Computed values

| Formula | Space group | Case | Method | Remark | Result |
|---|---|---|---|---|---|
| TaN | #189 | diffusion of interstitial Na | RPBE on r2SCAN geometries | not checked against measurements; may not be converged with the cell's size | solution energy at the highest saddle (against bulk Na) 10.99 eV |
| an interstitial N2 molecule in amorphous Ga-Zn oxide (Ga:Zn = 1:2) | - | - | HSE | a learned potential made the glass; not checked against measurements; a lower hop is often missed; one hop doesn't show how mobile it is | standard deviation over sites beside voids of the lowest single-hop barrier (charge 0, N2 moves to another place) 0.46 eV |